Crystal & Space group & Method & Calculated bandgap [eV] \\
\hline
Lu2InBiO6 & R3 & rev-vdW-DF2 & 2.58 \\
LuZn2SbSO5 & P1 & PBE0 & 3.45 \\
WMoRuPt & Pmmm & OFR2 & 0.00 \\
MgCdSn2P4 & I-4 & HISS & 2.06 \\